With PBEsol, we obtain for cubic Ta₂MnFe in Fm3̄m, no. 225 a Debye temperature from elastic constants of 356.2 K.
Calculations on orthorhombic Li₂ZrCoCu₂Al₃ in Amm2, no. 38 with PET-OMat-S (machine-learned potential) yield a Debye temperature from elastic constants of 348.2 K.
Calculations on monoclinic Cu₄TiGeSe₆ in Cm, no. 8 with SevenNet-0 (machine-learned potential) yield a Debye temperature from elastic constants of 185.8 K.
With PBEsol, we obtain for rhombohedral Cs₂K₂HgSb₂ in R3̄m, no. 166 a Debye temperature from elastic constants of 95.92 K.